- SiO₂(101) (α-cristobalite, single SiOH: 4.9 nm⁻²), C atom (in a molecule with no bond to the surface; bonded to O and 2 C; one of 2 alike) of intact adsorbed acetylacetone (enol), surface coverage 0.61 nm⁻²: HSE06 ΔSCF on r2SCAN+rVV10 geometries (remark: not checked against measurements) C 1s binding energy shift referenced to the C bonded to O and 2 C in gas-phase Hacac, C-O bond length 1.25 Å, C-C bond lengths 1.43 to 1.50 Å 0.36 eV